First-principles data

Compound & Space group & System & Functional & Remark & Result \\
\hline
monoclinic zirconium dioxide & - & Ti–Ga complex (TiZr–GaZr), charge -1 & DFT (r2SCAN) & - & net atomic charge from Bader analysis for one O atom 4.4 Å from the center of the defect -1.32 e; net atomic charge from Bader analysis for one Zr atom 4.8 Å from the center of the defect 2.66 e; net atomic charge from Bader analysis for one Zr atom 5.5 Å from the center of the defect 2.66 e \\
bare MgO(100) & - & surface Mg atom (bonded to 3 O, and to Cl of the adsorbate; 0.4 Å above the adsorbate-free surface's top heavy atom) beside the adsorbed product of the step TiCl4 → TiCl3* + Cl*, coverage 0.71 per nm² & PBEsol ΔSCF on r2SCAN+rVV10 geometries & its lab check passed, but had no case like this; its calibration, in a metal, may not carry over; the product may have lower forms & Mg 2p3/2 core-level binding energy (CLBE, from the surface's pre-adsorption vacuum level, aligned to one measured peak) 53.51 eV \\
hafnon (hafnium silicate) & - & vacancy–P complex (VHf–PSi), in its lowest form at each charge & DD-r2SCAN & not checked against measurements & relaxation volume of the defect with charge -1, electron chemical potential at the VBM 3.2 Å^3; relaxation volume in charge state -1 with the Fermi level at the conduction band minimum -0.7 Å^3; strain derivative of the defect formation energy, dE_f/dε, for biaxial tension in the (001) plane, q = -1, E_F at the VBM -51 meV/%; rate of change of the formation energy with uniaxial-stress tensile strain along [100], q = -1, Fermi energy at the valence band edge, lowest value over orientations -90 meV/%; max. dE_f/dε over orientations (uniaxial stress ∥ [100], tensile ε > 0, q = -1, E_F = E_VBM) 42 meV/% \\
gas-phase dissociation Cu(nacnac)(PF3)⁺ → Cu(PF3) + nacnac⁺ (rearranged) & - & nacnac: N,N'-dimethyl-2,4-pentanediiminato & ωB97M-V//ωB97X-D3(BJ) & not checked against measurements & fragmentation energy at 0 K 2.18 eV \\
HfO2 on InGaZnO4 (both amorphous) & - & O atom (bonded to 4 Hf at 2.20 to 2.46 Å; 1.3 Å from the defect's centre; 3.0 Å into the amorphous HfO2 from the interface) at an O vacancy (charge +2; 3.7 Å into the amorphous HfO2 from the interface) in a stack & HSE06 ΔSCF & atoms' shifts narrowly missed their lab check; one small model of the interface; includes a wider rearrangement of the stack & defect-induced shift in the O 1s binding energy of the same atom 0.63 eV \\
gas-phase dissociative ionization e⁻ + As(NMe2) → As + NMe2⁺ (rearranged) + 2 e⁻ & - & - & ωB97M-V//ωB97X-D3(BJ) & not checked against measurements; a ground state's spin is unsure & reaction threshold energy from thermochemistry at 0 K 7.95 eV \\
O vacancy with added H and F near the a-SiO2/a-InGaZnO4 interface & - & 6.4 Å into the amorphous InGaZnO4 from interface 1 & DFT (r2SCAN) & one site in one model; a nearby site is lower; a lower state of another sort isn't counted; a lower structure may be missing; not checked against measurements & energy released on binding free H and F atoms, with the system held at charge +2 throughout 8.56 eV; E_b relative to isolated H and F atoms (positive if bound), E_F at the valence-band maximum of a-InGaZnO4 8.56 eV; energy released on binding a free H atom and a free F atom, E_F at mid-gap of a-InGaZnO4 8.56 eV; binding energy vs. free H + free F atoms (bound if > 0), Fermi energy at the conduction-band minimum of a-InGaZnO4 8.56 eV \\
reaction Mo(CH2CHCH2)Cp(CO)2* → Mo(CH2CCH2)Cp(CO)2* + H* on Mo(321) precovered with 10.8 O per nm² & - & 1.67 nm² cell & rev-vdW-DF2 & this method missed its lab check on clean surfaces' barriers; the clean surface was searched harder than the layer; it binds differently on the clean surface & E_TS(covered) − E_TS(clean), both relative to the gas phase 5.30 eV \\
bare NiAl(110) surface & - & ordered monolayer of the carboxylic acid C7H5F9O2 (R-COOH → RCOO* + ½ H2, R = 1H,1H,2H,2H-perfluorohexyl) & BEEF-vdW on rev-vdW-DF2 geometries & this kind of calculation missed its lab check & molecular areal density of lowest energy per molecule (candidates 2.47, 2.89 and 3.46) 2.89 molecules/nm² \\
adsorbed SiH2I on tetragonal WSi2(112) (Si termination, 8.0 Cl/nm² preadsorbed) & - & 1.24 nm² cell & rev-vdW-DF2 & the surface itself rearranges; the layer rearranges into a higher form than its reference, and a lower one may exist; the layer has a lower arrangement that the search missed; may include a further rebuilding of the surface & minimum Si-Si bond length between adsorbate and surface 2.38 Å; Si-H bond length of the adsorbed species 1.49 Å; Si-I bond length of the adsorbed species 2.46 Å \\
tantalum hemicarbide & P-3m1 & Cl at a vacancy trap on the Ta sublattice, Cl next to 3 Ta and 3 C, including the vacancy's formation, Cl taken from Cl2 gas, removed Ta referred to the pure element & DFT (r2SCAN) & not checked against measurements & solution energy without ZPE correction 4.11 eV; ZPE-corrected solution energy 4.15 eV \\
bare Cu(100) & - & band of the antisymmetric C-H stretch of CH3 bonded to Si (6 modes per cell) at the reacting site after the step SiMe3(NMe2) → SiMe3* + NMe2*, 1.0 nm² cell & r2SCAN+rVV10 & such values missed their lab check in r2SCAN+rVV10; the product may have lower forms & lowest harmonic frequency in the band 3037 1/cm; maximum harmonic wavenumber among the band's modes 3099 1/cm \\
amorphous 2:1:1 indium-gallium-zinc oxide & - & interstitial H (charge -1; with two electrons trapped on metals) & DFT (r2SCAN) & not checked against measurements; a learned potential made the glass; with the core hole its sign may differ; most sites may ionize in a larger cell; some sites aren't minima in HSE06; most sites include a lasting rearrangement of the glass; most sites are probably less stable than at charge +1 & 1σ dispersion of the initial-state O 1s binding energy shift among 33 sites, averaged per site over O within 4 Å of the defect excluding hydroxyls, relative to the same atoms without the defect 0.12 eV \\
bare GaN(10-10) & - & surface Ga atom (bonded to 3 N, and to F of the adsorbate; 0.1 Å below the adsorbate-free surface's top heavy atom) beside intact adsorbed BF3, coverage 1.01 per nm² & PBEsol ΔSCF on r2SCAN+rVV10 geometries & its lab check passed, but had no case like this; partly dissociated, with a bond stretched by over 18% & XPS chemical shift of Ga 2p3/2 from the substrate component 0.44 eV \\
a free-standing (001) film of 6 cation layers cut from polar orthorhombic (Pca21) Hf0.5Zr0.5O2 & - & polar axis c, Hf and Zr in alternate planes, with 1 HCl taken up on each face per 26 Å² cell, faces named by its polarization as cut & LDA on r2SCAN+rVV10 geometries & not checked against measurements; the film left that phase as it relaxed, and what it became depends on the search; sensitive to the arrangement of H & difference in vacuum energy level, positively poled face minus negatively poled face 0.42 eV \\
diamond cubic silicon & - & Ga–Ga complex (GaSi–GaSi), net spin 0 μB at charge 0 and 1 μB at charge -1 & DFT (r2SCAN) & this method missed its lab check & E(0/-1) - E_VBM 0.27 eV; E_CBM - E(0/-1) 0.50 eV \\
reaction Ru(acac)3* → Ru(acac)2* + acac* on Ru(10-15) precovered with 5.9 NH per nm² & - & 1.69 nm² cell, acac: acetylacetonate & harmonic transition-state theory on rev-vdW-DF2 & this method missed its lab check on clean surfaces' barriers; the layer rearranges into a higher form than its reference, and a lower one may exist; the search may have missed a lower arrangement of the layer; may be too fast, as any rise to the separated fragments isn't counted & log10 k_f(200 °C) in s⁻¹ 9.4; log10 k_f(300 °C) in s⁻¹ 10.1; log10 k_f(400 °C) in s⁻¹ 10.5; log10 of the reactive sticking probability at 300 °C, assuming no blocking by the layer 0.0 \\
F⁻-induced scission of the Ti–O bond of Ti(OSiH3)2(OH)-OSiH3 (a model cluster for Ti silicate) in water & - & 3 further explicit waters, etchant at 1 mol/L, a path on which the metal first binds the new group & PBE0-D3(BJ)/SMD//B3LYP-D4 & this method missed its lab check; the change with temperature is unreliable; the metal has fewer neighbors than in many solids, so may react far more easily than its film; the metal may hold too few waters; ωB97M-V's barriers on metals are below measured ones; forms with a further bridge, which can be much lower, were left out & log10 of the Eyring rate constant per bond (s⁻¹) at 80 °C and 1 M etchant 5.9 \\
vacant O site in amorphous In–Sc oxide (In:Sc = 5:1) & - & mean over sites & HISS + transition-state theory with r2SCAN prefactors & a learned potential made the glass; not checked against measurements & log₁₀ Γ_v (Γ_v in s⁻¹), minimum-barrier vacancy hop, charge +2, T = 100 °C 4.2; log₁₀ Γ_v (Γ_v in s⁻¹), minimum-barrier vacancy hop, charge +2, T = 250 °C 6.7; log₁₀ Γ_v (Γ_v in s⁻¹), minimum-barrier vacancy hop, charge +2, T = 400 °C 8.1 \\
bare Pd(111) & - & Ge atom (in GeH; bonded to H, and to 3 Pd of the surface) of reacted GeH4 (split into GeH (on Pd) and 3 × H (on Pd)), coverage 0.95 per nm² & PBEsol ΔSCF on r2SCAN+rVV10 geometries & its lab check passed, but had no case like this; a 3p hole stands in for the 3d one; other products may be lower & Ge 3d5/2 BE (vs. E_F, one-point calibration to experiment) 29.29 eV \\
rhombohedral LAO & R-3c & Al-site Sb (SbAl), net spin 1 μB at charge +1 and 0 μB at charge 0 & DFT (r2SCAN) & one charge is never the lowest (negative U); such values missed their lab check & lattice relaxation energy in charge state +1, starting from the relaxed structure of charge state 0 1.41 eV; Huang–Rhys factor in charge state +1, starting from the geometry of charge state 0 58; effective phonon energy at charge +1, +1/0 configuration coordinate 20 meV; effective phonon energy at charge 0, +1/0 configuration coordinate 36 meV; spectral width of the emission at T = 0 K (h⁺ capture, initial q = 0) 0.54 eV \\
magnesium fluoride & P42/mnm & rutile-type structure, in shear on (010) along [001], other stresses relaxed & DFT (r2SCAN) & - & Mg-F bond length (most elongated bond of this type) under a shear strain of 37.1% 2.115 Å; Mg-F bond length (most elongated bond of this type) under a shear strain of 38.5% 2.126 Å; Mg-F bond length (most elongated bond of this type) under a shear strain of 40.2% 2.151 Å; Mg-F bond length (most elongated bond of this type) under a shear strain of 42% 2.197 Å \\
TiSi & Pnma & added Ti atom, having taken the site of one Si, which it pushed off & DFT-PBEsol & it's magnetic in only some functionals & m_loc(Ti defect), sign relative to the total moment of the cell 0.00 μ_B \\
amorphous 1:1:2 indium-gallium-zinc oxide & - & Zn atom (bonded to 4 O; 2.84 Å from the defect) at an O vacancy with one H 3.4 Å away (charge -1; as H on metal; the missing O was bonded to 1 Ga and 3 Zn; the metals nearest to the vacant site are Zn at 1.5 Å, Ga at 1.6 Å, Zn at 2.8 Å, Zn at 3.3 Å and Zn at 3.4 Å) & LAK on r2SCAN geometries & such values missed their lab check; a learned potential made the glass; metals trap two of the electrons, and in HSE06 such forms are almost never as stable as charge +1 & nuclear quadrupole coupling constant C_Q of ⁶⁷Zn 18.8 MHz \\
elementary step CH3C(CH2)N* → CH3CN* + CH2* over the Si termination of CoSi2(111) in the presence of preadsorbed nitrogen (5.4 atoms/nm²) & - & 1.12 nm² cell & optB88-vdW//rev-vdW-DF2 & not checked against measurements; the surface itself rearranges; the layer rearranges into a lower form than its reference; the layer has a lower arrangement that the search missed; may include a further rebuilding of the surface; the layer is metastable & reaction energy with each species adsorbed separately 1.48 eV \\
amorphous Ga-Zn-O with Ga:Zn = 1:1 & - & Zn atom (bonded to 4 O at 1.96 to 2.01 Å), defect-free, quenched sample 7 & HSE06 on r2SCAN geometries & such values missed their lab check; a learned potential made the glass & nuclear quadrupole coupling constant C_Q of ⁶⁷Zn -7.9 MHz \\
interstitial oxygen close to the interface of SiO2 with the (001) face of silicon (model 3) & - & 2.4 Å into the amorphous SiO2 from interface 1, bonded to 2 Si at charge 0, bonded to 2 Si at charge -2 & HISS & one site in one model; one charge is only metastable; the defect moves or rebonds away from this site; its depth differs with its charge; the same calculation in HSE06 missed its lab check & (-1/-2) charge transition level above the Si VBM 1.44 eV \\
NO on fluorinated cubic bixbyite Y2O3(111) with F_br at 3.1 nm⁻² & - & coverage 0.52 per nm², intact & r2SCAN+rVV10 & - & surface distortion energy 0.03 eV; E_def(adsorbate) 0.00 eV; interaction energy of the deformed adsorbate and surface -0.54 eV; nonlocal correlation contribution to the adsorption energy (dispersion) -0.14 eV; change in zero-point vibrational energy on adsorption 0.03 eV; highest harmonic vibrational frequency of the adsorbate 1838 1/cm \\
TMIn precursor adsorbed on a bare (110)-oriented GaP substrate & - & coverage 0.80 per nm², intact & rev-vdW-DF2//r2SCAN+rVV10 & the same calculation in r2SCAN+rVV10 missed its lab check; partly dissociated, with a bond stretched by over 18%; at best metastable, as a reacted form is lower in r2SCAN+rVV10 & energy of adsorption, negative when adsorption is favorable -1.37 eV \\
hydrogen-terminated germanium (111) with one Ge-H bond per top-layer atom & - & etch step (*Ge)SiH2(OH) → *GeH + SiH(OH)(g) (SiH(OH) leaving), 1.25 nm² cell & HSE06-D3(BJ)//r2SCAN+rVV10 with a ωB97M-V cluster correction & r2SCAN+rVV10 missed its lab check on barriers; the products lie above the transition state; the saddle covers only part of the step & ΔE‡ 2.20 eV; effective barrier (largest energy rise from an earlier to a later state along the pathway, including desorption) 2.32 eV \\
interstitial Al atom diffusing along the (11-21) twin boundary of WC-prototype TaN & - & - & DFT-PBEsol & not checked against measurements; some host atoms leave their sites in the lowest form & energy of the defect at the boundary minus that of the same defect in bulk TaN -5.91 eV \\
Al2AsSb & P-4m2 & As-site H (HAs), an ordered alloy & G0W0@r2SCAN + r2SCAN+rVV10 relaxation energies & spin-orbit coupling matters here, and is left out; a lower state may be missing; not converged with the cell's size; not checked against measurements & E(+2/0) - E_VBM 0.44 eV \\